* SrCa5Zn6 (space group Cmmm): r2SCAN interband ε2 (0.5 eV) 61, interband ε2 (0.75 eV) 18, interband ε2 (1 eV) 9.1, interband ε2 (1.25 eV) 6.1, interband ε2 (1.5 eV) 4.9, interband ε2 (2 eV) 11